Calculations on Fr₂AsBr₅ (I4mm, no. 107) with r2SCAN+rVV10 yield an electron DOS effective mass of 2.3 mₑ, a conduction band effective density of states N_c at 300 K of 9e+19 cm⁻³, an energy separation between the two lowest conduction bands of 0.50 eV, a m_h of 2.2 mₑ, a DOS effective mass m*_DOS (holes) of 5.0 mₑ and a valence-band effective DOS at 300 K of 2.8e+20 cm⁻³.

Calculations on NaTlMg₂Cl₈ (P2/m, no. 10) with r2SCAN yield an electron DOS effective mass of 0.78 mₑ, a conduction band effective density of states N_c at 300 K of 1.7e+19 cm⁻³, an energy separation between the two lowest conduction bands of 4.40 eV, a m_h of 4.8 mₑ, a DOS effective mass m*_DOS (holes) of 7.6 mₑ and a valence-band effective DOS at 300 K of 5.3e+20 cm⁻³.

Calculations on C10H11ClN3O4P (P-1) with r2SCAN+rVV10 yield an electron DOS effective mass of 7.4 mₑ, a conduction band effective density of states N_c at 300 K of 5.1e+20 cm⁻³, an energy separation between the two lowest conduction bands of 0.00 eV, a m_h of 17 mₑ, a DOS effective mass m*_DOS (holes) of 10 mₑ and a valence-band effective DOS at 300 K of 8e+20 cm⁻³.

Calculations on CsNaHgS₂ (Cmme, no. 67) with r2SCAN+rVV10 yield an electron DOS effective mass of 0.51 mₑ, a conduction band effective density of states N_c at 300 K of 9.2e+18 cm⁻³, an energy separation between the two lowest conduction bands of 0.25 eV, a m_h of 1.8 mₑ, a DOS effective mass m*_DOS (holes) of 3.8 mₑ and a valence-band effective DOS at 300 K of 1.9e+20 cm⁻³.